Calculated properties

Compound  Space group  System  Theory  Remark  Result
Sc4TiCd5  P4/mmm  -0.5% biaxial strain in the (110) plane  GGA-PBEsol  -  density of states within about 0.2 eV of the Fermi level 1.098 states/eV per atom; spin polarisation near the Fermi level -2.71 %; largest spin moment on one atom 0.387 μB; energy relative to the unstrained cell 0.560 meV/atom; mean in-plane stress, positive in tension -0.866 GPa
L12 NbCo3  #221  -0.8% axial strain in the [001] direction  SCAN  -  density of states within about 0.2 eV of the Fermi level 0.694 states/eV per atom; mean Fermi velocity 3.055 10⁵ m/s
Y2Co5P2  #123  -  DFT-LDA  doubtful  density of states within about 0.2 eV of the Fermi level 0.793 states/eV per atom
HfTiZr4Sn4  P4/m  on the lattice of HfTiZr4Ga4  r2SCAN meta-GGA  doubtful  density of states within about 0.2 eV of the Fermi level 0.755 states/eV per atom
Ta3W  #71  -  rev-vdW-DF2  -  density of states within about 0.2 eV of the Fermi level 0.950 states/eV per atom; mean Fermi velocity 4.969 10⁵ m/s
Ti2ZnGa3  #65  -  r2SCAN meta-GGA  -  density of states within about 0.2 eV of the Fermi level 0.403 states/eV per atom
Hf3B2  #127  same cell size and shape as Ta3B2  r²SCAN+SOC  -  density of states within about 0.2 eV of the Fermi level 0.763 states/eV per atom
BaRh2Sn  #194  under biaxial strain of -1% in the (10-10) plane  HSE06 hybrid DFT  -  density of states within about 0.2 eV of the Fermi level 0.311 states/eV per atom; energy relative to the unstrained cell 1.690 meV/atom; mean in-plane stress, positive in tension -1.166 GPa
NbRu4Al3  #65  under biaxial strain of +1.6% in the (100) plane  LDA (VWN)  -  density of states within about 0.2 eV of the Fermi level 0.504 states/eV per atom
Mo2SSe3  Pm  on the lattice of Hf2SSe3  r²SCAN+rVV10  -  density of states within about 0.2 eV of the Fermi level 0.496 states/eV per atom
Hf2Ir2Co2InPb  #115  -  GGA-PBEsol  -  density of states within about 0.2 eV of the Fermi level 0.447 states/eV per atom; spin polarisation near the Fermi level 16.42 %; largest spin moment on one atom 1.229 μB
Pt2Mo-type VNi2  #71  +3% shear deformation between [010] and [100]  r²SCAN+rVV10  -  density of states within about 0.2 eV of the Fermi level 0.807 states/eV per atom; mean Fermi velocity 3.664 10⁵ m/s; energy relative to the unstrained cell 4.610 meV/atom; shear stress 4.462 GPa
PdAu2Zn5  I4/mmm  at 12 GPa  r2SCAN meta-GGA  -  density of states within about 0.2 eV of the Fermi level 0.201 states/eV per atom
MgAu2In  #225  -  r2SCAN meta-GGA  -  density of states within about 0.2 eV of the Fermi level 0.254 states/eV per atom; mean Fermi velocity 14.10 10⁵ m/s
CrSn2  P6222  -0.75% biaxial strain in the (0001) plane  r2SCAN meta-GGA  -  density of states within about 0.2 eV of the Fermi level 0.573 states/eV per atom; spin polarisation near the Fermi level -7.22 %; largest spin moment on one atom 3.914 μB
Sc4GeTe3  #221  -  r²SCAN+SOC  -  density of states within about 0.2 eV of the Fermi level 0.434 states/eV per atom
Sr2MgNbO6  #12  under biaxial strain of +3% in the (001) plane  v2-sregTM  -  density of states within about 0.2 eV of the Fermi level 0.650 states/eV per atom
HfCrN  #129  uniaxial strain ∥ [001]: +2%, transverse dimensions constant  r2SCAN meta-GGA  -  density of states within about 0.2 eV of the Fermi level 0.465 states/eV per atom; energy relative to the unstrained cell 5.655 meV/atom; uniaxial stress, positive in tension 7.859 GPa
Mn4CoPtNi4  #83  -  optB86b-vdW  not the ground state  density of states within about 0.2 eV of the Fermi level 1.031 states/eV per atom; spin polarisation near the Fermi level 31.31 %; largest spin moment on one atom 2.965 μB
α-MoB2  P6/mmm  +1% uniaxial strain along [1-100], other dimensions held  r2SCAN meta-GGA  -  density of states within about 0.2 eV of the Fermi level 0.481 states/eV per atom; mean Fermi velocity 6.631 10⁵ m/s; energy relative to the unstrained cell 1.650 meV/atom; uniaxial stress, positive in tension 6.006 GPa
Ti3NbC2N2  #160  -3% axial strain in the [11-20] direction  r2SCAN meta-GGA  -  density of states within about 0.2 eV of the Fermi level 0.358 states/eV per atom; energy relative to the unstrained cell 13.81 meV/atom; uniaxial stress, positive in tension -14.78 GPa
Ru2B3  #194  -  GGA-PBEsol  -  density of states within about 0.2 eV of the Fermi level 0.189 states/eV per atom
L12 Pt3Sn  Pm-3m  -2% uniaxial strain along [111]  revTPSS  -  density of states within about 0.2 eV of the Fermi level 0.308 states/eV per atom; mean Fermi velocity 3.102 10⁵ m/s; energy relative to the unstrained cell 4.713 meV/atom; uniaxial stress, positive in tension -4.855 GPa
BaRhO3  P63/mmc  -  GGA-PBEsol  -  density of states within about 0.2 eV of the Fermi level 0.556 states/eV per atom
V2MoAl  P42/mmc  -1% uniaxial strain along [110]  DFT-LDA  -  density of states within about 0.2 eV of the Fermi level 1.442 states/eV per atom
Co2Cu4Al  C2/m  -1% biaxial strain in the (001) plane  GGA-PBEsol  -  density of states within about 0.2 eV of the Fermi level 0.800 states/eV per atom; spin polarisation near the Fermi level -33.26 %; largest spin moment on one atom 0.799 μB; energy relative to the unstrained cell 2.094 meV/atom; mean in-plane stress, positive in tension -2.829 GPa
Hf2MoAs6  #21  same cell size and shape as Nb2MoAs6  optB88-vdW  -  density of states within about 0.2 eV of the Fermi level 0.658 states/eV per atom
In3Ag2Co2Sb3  #156  at 8 gigapascals  HSE12s  -  density of states within about 0.2 eV of the Fermi level 0.314 states/eV per atom
MnCo4Ni4  #139  -  r2SCAN meta-GGA  -  density of states within about 0.2 eV of the Fermi level 0.914 states/eV per atom; spin polarisation near the Fermi level -68.35 %; shear modulus (Hill average) 91.06 GPa; Young's modulus (Hill average) 237.1 GPa; elastic constant C11 350.7 GPa; elastic constant C12 71.52 GPa
Sc4IrAg2Zn  R-3m  at 12 GPa  DFT-LDA  -  density of states within about 0.2 eV of the Fermi level 0.735 states/eV per atom
Ti2Au3  #63  -  HSE06 hybrid DFT  -  density of states within about 0.2 eV of the Fermi level 0.330 states/eV per atom; spin polarisation near the Fermi level 5.28 %; largest spin moment on one atom 0.896 μB
AlCo3  Pm-3m  +1.5% biaxial strain in the (001) plane  DFT-LDA  -  density of states within about 0.2 eV of the Fermi level 1.764 states/eV per atom; mean Fermi velocity 1.566 10⁵ m/s; spin polarisation near the Fermi level -58.33 %; largest spin moment on one atom 1.260 μB; magnetocrystalline anisotropy (positive for an easy axis) 0.020 meV/atom; magnetocrystalline anisotropy per volume (positive for an easy axis) 0.296 MJ/m³